LiCaNi4 [No. 216] by r²SCAN (remark: the magnetic order is undecided) → net magnetic moment μ 0.17 μB/atom
LiZnScN2 [No. 156] by r2SCAN+rVV10 → ρ_calc 4.77 g/cc, energy relative to competing phases 53 meV/atom, atomisation energy per atom 4.52 eV/atom
CrTiSiO5 [No. 5] by r2SCAN+U → ρ_calc 3.82 g/cc, energy relative to competing phases 8 meV/atom
MgV4O5 [No. 12] by r2SCAN+U → computed lowest direct bandgap 2.31 eV